First-principles data

Within HSE06+SOC, Ga7AlAs8 (space group F-43m) is found to have a thermopower of the undoped material at 900 K assuming DOS-proportional scattering of -767 μV K⁻¹. Within r2SCAN+SOC, 3R-MoTe2 (space group R3m) (remark: The undoped crystal's own electrons and holes change the coefficient by 10 μV/K or more up to 10¹⁹ per cm³ at 900 K, and the second set's often at heavier doping and lower temperature too. Those values hang on the gap, and on giving electrons and holes the same relaxation time. r2SCAN usually makes a gap too narrow. HSE06 gives these bands a gap of 1.18 eV) is found to have a thermopower of the undoped material at 600 K assuming DOS-proportional scattering of 6 μV K⁻¹ and a thermopower of the undoped material at 900 K assuming DOS-proportional scattering of 14 μV K⁻¹. Within r2SCAN+SOC, Ag1 Al1 Cd2 Te4 (space group I-42m) is found to have a thermopower of the undoped material at 900 K assuming DOS-proportional scattering of -697 μV K⁻¹. Within HSE06+SOC, Ag1 S3 Ta1 (space group Cmcm) is found to have a thermopower of the undoped material at 300 K assuming DOS-proportional scattering of -43 μV K⁻¹, a thermopower of the undoped material at 600 K assuming DOS-proportional scattering of 6 μV K⁻¹ and a thermopower of the undoped material at 900 K assuming DOS-proportional scattering of 28 μV K⁻¹. Within r2SCAN+SOC, Bi1 Ru1 Se1 (space group P2_1/c) (remark: The undoped crystal's own electrons and holes change the coefficient by 10 μV/K or more up to 10¹⁹ per cm³ at 600 K and up to 10²⁰ at 900 K, and the second set's often at heavier doping and lower temperature too. Those values, of which some even have their sign reversed, hang on the gap, and on giving electrons and holes the same relaxation time. r2SCAN usually makes a gap too narrow. HSE06 gives these bands a gap of 0.80 eV) is found to have a thermopower of the undoped material at 300 K assuming DOS-proportional scattering of -240 μV K⁻¹, a thermopower of the undoped material at 600 K assuming DOS-proportional scattering of -274 μV K⁻¹ and a thermopower of the undoped material at 900 K assuming DOS-proportional scattering of -238 μV K⁻¹.